{"formula": "Si(100)-(2×1), with one F on each dimer atom", "case": "etch step (*Ge)SiF3 + HF(g) → *GeH + SiF4(g) (HF breaking the last Si-Ge back bond; once the site has reacted with 2 F2; Ge in place of two of the site's Si neighbours), 1.18 nm² cell", "xc": "HSE06-D3(BJ)//r2SCAN+rVV10 with a ωB97M-V cluster correction", "remark": "not checked against measurements; other bonds change too", "energy change of reaction, separated reactants to products after desorption [eV]": -1.21, "energy change from the separated reactants to the products as adsorbed, desorption not included [eV]": -1.60, "E_des(product) [eV]": 0.39}
{"formula": "surface reaction RuO3_ads → RuO2_ads + O_ads on Ru(0001) with 15.7 × 10¹⁴ cm⁻² of preadsorbed Si", "case": "supercell area of 1.02 nm²", "xc": "RPBE//rev-vdW-DF2", "remark": "this method puts whole depositions too far uphill; the surface itself rearranges; an adsorbed state may be short-lived; the layer is metastable", "reaction energy at infinite separation of the adsorbed species [eV]": -1.16}
{"formula": "SiI3(ads) → SiI2(ads) + I(ads) on Si-terminated Mo3Si(110)", "xc": "rev-vdW-DF2", "remark": "not checked against measurements", "reaction energy at infinite separation of the adsorbed species [eV]": -0.14}
{"formula": "a-InGaZnO4", "case": "reaction In-O + H2O → In-OH + H-O of one molecule with one In-O bond, one 2.13 Å bond, chosen for its low-lying saddle point, between the attacked In (bonded to 5 O) and the leaving O (bonded to 1 Ga and 2 In, at 94° and 120° to the bond)", "xc": "r2SCAN+rVV10", "remark": "this method missed its lab check on reaction energies; a learned potential made the glass; other bonds change too; the search is unsure in glasses with a metal; the attacked bond doesn't fully break", "E(product) − E(empty glass) − E(free molecule) [eV]": -0.14}